Q: What does r2SCAN+rVV10 give for IrRa2(110) (space group #225)?
A: The workfunction is 2.45 eV.

Task: estimate the r2SCAN+rVV10 result for Nd2Te5 (space group Cmcm).
Answer: ρ 7.06 g cm⁻³, signed distance to the hull of all other phases (positive above) 2 meV per atom and DOS at EF 0.18 per eV per atom